First-principles data

PBE gives InGaAlN3 (P3m1) a reciprocal of the direction-averaged inverse hole effective mass of 0.713 mₑ, a Voigt–Reuss–Hill shear modulus of 119.0 GPa, a VRH Young's modulus of 298.1 GPa, a C11 of 391.6 GPa and a C12 of 128.6 GPa.
PBEsol gives RhIrO4 (Pmn2_1) (+0.75% uniaxial strain parallel to [100]) a longest Rh–X distance (X = first-shell neighbor) of 1.989 Å and an average transverse strain of -0.258 %.
PBE predicts that tetragonal perovskite BaTiO3 has an E − E(Pm-3m) of -11.60 meV atom⁻¹.
PBE gives Mn2PdZn (P4/mmm) (at the lattice parameters of Mn2AuZn) a near-Fermi-level density of states (DOS, window half-width ≈ 0.2 eV) of 0.595 states/eV per atom, a mean Fermi speed of 4.969 10⁵ m/s, a spin polarisation in the vicinity of the Fermi level of -37.23 % and a maximum atom-resolved spin moment of 3.653 μ_B.
rev-vdW-DF2 predicts that W2S3Te (P3m1) (+0.5% uniaxial strain along [1-100]) has a V/N of 20 A^3/atom.
PET-OMat-S (machine-learned potential) predicts that TiTaO4 (P-4m2) (under 4 GPa pressure) has a V/N of 10 A^3/atom.
PBE gives SrCaFe2O6 (P4/mmm) a lattice constant a of 5.387 Å, a c of 3.812 Å, a crystallographic density Dx of 5.034 g/cm³ and a mean NN distance of 2.061 Å.
TPSS predicts that Hf2CN (C2/m) has a near-Fermi-level density of states (DOS, window half-width ≈ 0.2 eV) of 0.223 states/eV per atom.
MACE-MPA-0 (machine-learned potential) gives Co3Pd2Ni3 (Pm) ((001)-plane biaxial strain: +2%) a V/N of 13 A^3/atom.
PBEsol gives Ni3Si (Pm-3m) (+2% biaxial strain in the (001) plane) a mean Fermi speed of 1.733 10⁵ m/s, a strain energy Es of 7.932 meV atom⁻¹ and a mean in-plane stress σ∥ (positive = tensile) of 6.093 GPa.
r2SCAN gives a two-dimensional structure of GeSc2Se2Te2 (remark: doubtful) a WF of 5.8 eV.
PBEsol gives TiMnN (I-4m2) a net magnetic moment μ of 0.9 μ_B/atom.
SevenNet-l3i5+D3(BJ) (machine-learned potential) gives In2CS (R3m) a C44 of 18.90 GPa.
rigid-ion Morse (force field) gives ordered MgSn0.5Ge0.5O3 (R3) (under 8 GPa pressure) (remark: without LO-TO splitting) a highest phonon wavenumber at q = 0 (without LO–TO splitting) of 845 cm^-1.
PET-OMat-S (machine-learned potential) predicts that Pt3Zn3Sn2 (P-6m2) ((0001)-plane biaxial strain: +1.5%) has a V/N of 18 A^3/atom.
r2SCAN+D3(BJ) gives ordered SnSSe0.5Te0.5 (P3m1) (uniaxial strain ∥ [0001]: -1.5%, transverse dimensions constant) a near-Fermi-level density of states (DOS, window half-width ≈ 0.4 eV) of 0.216 states/eV per atom.
GW (G0W0 from PBEsol) gives NaNbO3 (R3m) ((0001)-plane biaxial strain: +1.6%) a theoretical E_gap of 3.9 eV. When unstrained NaNbO3 (orthorhombic perovskite, Pbcm) is measured, the band gap is 3.45 eV.
PET-MAD-S 1.6 (machine-learned potential) gives GeGa2Te4 (I-4m2) a V/N of 28 A^3/atom.
PBEsol gives ordered FeSe0.5Te0.5 (P-6m2) a theoretical E_gap of 0.0 eV.
PBE+D3(BJ) gives InAlO3 (R-3c) a minimum optical phonon frequency ω_min at the Γ point (imaginary modes negative) of -115.0 cm^-1.
revPBE+D3(BJ) gives Sb2AsPO10 (C2) (-0.75% uniaxial strain parallel to [001]) a CBM effective mass of 0.56 mₑ.
rSCAN predicts that ordered W0.5Mo0.5Sb (P-6m2) has a formation enthalpy of 0.5 eV/atom.
PBEsol gives ordered Sc0.5Al0.5N (R-3m) (ordering with R-3m symmetry, 12% of pairs unlike) a V/N of 10 A^3/atom.
PBEsol gives Mg4Zn3O7 (R-3m) a CBM effective mass of 0.33 mₑ.